{"compound": "Nb substituting for Ru in amorphous Ru80P20", "system": "mean over sites", "method": "PBEsol on r2SCAN geometries", "remark": "not checked against measurements; a learned potential made the glass; sites were chosen for an easy hop of the host's atom", "Eb(solute–V_Ru), neighbouring pair, positive for attraction [eV]": 0.22, "migration energy for exchange with a neighbouring Ru vacancy [eV]": 0.36}
{"compound": "Zr on Ru's site in amorphous Ru72B28", "system": "mean over sites", "method": "RPBE on r2SCAN geometries", "remark": "not checked against measurements; a learned potential made the glass; some hops don't start from their lowest state; only 1 site gave a value; sites were chosen for an easy hop of the host's atom", "Eb(solute–V_Ru), neighbouring pair, positive for attraction [eV]": 0.04, "migration energy for exchange with a neighbouring Ru vacancy [eV]": 0.08}
{"compound": "Be substituting for Ru in amorphous Ru72B28", "system": "mean over sites", "method": "RPBE on r2SCAN geometries", "remark": "not checked against measurements; a learned potential made the glass; sites were chosen for an easy hop of the host's atom", "Eb(solute–V_Ru), neighbouring pair, positive for attraction [eV]": -0.20, "migration energy for exchange with a neighbouring Ru vacancy [eV]": 0.47}
{"compound": "W substituting for Ru in amorphous Ru46W28N26", "system": "mean over sites", "method": "DFT-r2SCAN", "remark": "not checked against measurements; a learned potential made the glass; only 1 site gave a value; sites were chosen for an easy hop of the host's atom", "Eb(solute–V_Ru), neighbouring pair, positive for attraction [eV]": 0.04, "vacancy-assisted diffusion activation energy measured from the Ru self-diffusion value (difference of migration barriers, less the binding to the vacancy) [eV]": -0.55}
{"compound": "P substituting for Ru in amorphous Ru80P20", "system": "mean over sites", "method": "PBEsol on r2SCAN geometries", "remark": "not checked against measurements; a learned potential made the glass; some hops differ from the host atom's; sites were chosen for an easy hop of the host's atom", "Eb(solute–V_Ru), neighbouring pair, positive for attraction [eV]": 0.15}
{"compound": "B substituting for Ru in amorphous Ru50Zr50", "system": "mean over sites", "method": "RPBE on r2SCAN geometries", "remark": "not checked against measurements; a learned potential made the glass; only 1 site gave a value; sites were chosen for an easy hop of the host's atom", "Eb(solute–V_Ru), neighbouring pair, positive for attraction [eV]": -0.38}
{"compound": "La substituting for Ru in amorphous Ru37Ta37N26", "system": "mean over sites", "method": "PBEsol on r2SCAN geometries", "remark": "not checked against measurements; a learned potential made the glass; some hops differ from the host atom's; only 1 site gave a value; sites were chosen for an easy hop of the host's atom", "Eb(solute–V_Ru), neighbouring pair, positive for attraction [eV]": 0.68}
{"compound": "Bi on Ru's site in amorphous Ru50Ti50", "system": "mean over sites", "method": "DFT-r2SCAN", "remark": "not checked against measurements; a learned potential made the glass; sites were chosen for an easy hop of the host's atom", "Eb(solute–V_Ru), neighbouring pair, positive for attraction [eV]": 0.67}